Tl4SnTe3 in #140 was studied in r²SCAN+rVV10, where its Bader partial charge averaged over Tl sites equals 0.38 e, its Bader partial charge averaged over Sn sites equals 0.66 e and its Bader partial charge averaged over Te sites equals -0.73 e.
Cu4CoS4 in #121 was studied in r2SCAN meta-GGA, where its Bader partial charge averaged over Cu sites equals 0.59 e, its Bader partial charge averaged over Co sites equals 0.79 e and its Bader partial charge averaged over S sites equals -0.79 e.
Ba3Pb2Cl10 in #166 was studied in r²SCAN+rVV10, where its Bader partial charge averaged over Ba sites equals 1.62 e, its Bader partial charge averaged over Pb sites equals 1.39 e and its Bader partial charge averaged over Cl sites equals -0.76 e.
C18H16O3 in #2 was studied in r²SCAN+rVV10, where its Bader partial charge averaged over C sites equals 0.12 e, its Bader partial charge averaged over H sites equals 0.09 e and its Bader partial charge averaged over O sites equals -1.18 e.